Benchmark for vacancy-ordered double perovskite Tl2ZrCl6

Density: calculated: r2SCAN 4.64 g/cm³; r²SCAN+rVV10 4.85 g/cm³; HSEsol 4.8 g/cm³; vdW-DF-cx 4.84 g/cm³ | lab: 4.65 g/cm³